First-principles data

* isolated Hf adatom at the B-type step (triangular microfacet) on Ag(111): transition-state theory on RPBE with r2SCAN+rVV10's prefactor (remark: the same calculation in r2SCAN+rVV10 missed its lab check on barriers; the adatom is metastable, as it's lower once it enters or rearranges the surface) rate per path of hopping along the step's foot (25 °C) 1.6e+10 s⁻¹, rate per path of hopping along the step's foot (100 °C) 4.1e+10 s⁻¹
* Sb monomer at an A step (square microfacet) on Re(0001): transition-state theory on PBEsol with r2SCAN+rVV10's prefactor (remark: the same calculation in r2SCAN+rVV10 missed its lab check on barriers) rate per path of hopping along the step's foot (25 °C) 0.014 s⁻¹, rate per path of hopping along the step's foot (100 °C) 11 s⁻¹, rate per path of hopping along the step's foot (250 °C) 22000 s⁻¹, rate per path of hopping along the step's foot (400 °C) 1.5e+06 s⁻¹